Q: What does GGA-PBE give for Fe3Ni2 (R-3m)?
A: The density of states within about 0.2 eV of the Fermi energy is 1.147 states/eV per atom, the electron spin polarization in an energy window around E$_F$ is -69.71 % and the maximum atom-resolved spin moment is 2.712 μ_B.
In experiments on Fe0.6Ni0.4 (alloy, Fm-3m), the ordered moment is 2.44 μB (polycrystal, for Fe, 298 K, disordered, neutron scattering).

Q: What does MACE-MPA-0 (machine-learned potential) give for substitutional antimony on the mercury site (SbHg) in HgBa$_2$CuO$_4$ (P4/mmm, No. 123) (1 out of 4)?
A: The energy of substitution is -0.8 eV.

Q: What does r²SCAN give for D023 ZrAl$_3$ (I4/mmm, No. 139)?
A: The density of states within about 0.2 eV of the Fermi energy is 0.251 states/eV per atom.

Task: estimate the revPBE+D3(BJ) result for the (11$\bar{2}$0) face of Ca$_3$SSe$_2$ (P$\bar{6}$m2, No. 187) (slab thickness = 8.2 Å).
Answer: ionization potential (IP) 4.8 eV

Task: estimate the GGA-PBE result for the (0 1 0) face of ordered Ta$_{0.5}$Nb$_{0.5}$Ga$_3$ (C2/m, No. 12) (slab thickness = 7.7 Å).
Answer: calculated VBM–CBM gap 0.0 eV

Q: What does GGA-PBE give for the (1 1 0) face of zinc blende AlAs (slab thickness = 14.1 Å)?
A: The ionization potential (IP) is 5.2 eV.
Experimentally, AlAs (F-43m) has an ionisation energy of 6 eV.

Q: What does GGA-PBEsol give for the (11$\bar{2}$0) face of YInTeSe (R3m, No. 160) (slab thickness = 8.4 Å)?
A: The CBM depth below vacuum is 3.3 eV.

Task: estimate the GGA-PBE result for the (11$\bar{2}$0) face of PbSnSTe (R3m, No. 160) (slab thickness = 8.8 Å).
Answer: mean nearest-neighbor separation 2.768 Å, z$_{max}$ − z$_{min}$ of the slab's atomic positions 6.901 Å and shortest interatomic contact 2.631 Å